Computed values

A Ce-for-Ti substitution (Ce_Ti) in tetragonal TiPbO3 [P4mm] (25% Ce) was studied in hybrid DFT (HSE06), where its calculated widest gap near the Fermi level equals 2.778 eV and its calculated gap between filled and empty levels equals 2.778 eV.

Within DD-r²SCANH, a neutral Zn-on-Cd antisite (site 2 of 2) in Cd2ZnS3 [Pmn21] (24-atom cell) is found to have a calculated widest gap near the Fermi level of 2.875 eV and a calculated gap between filled and empty levels of 2.875 eV.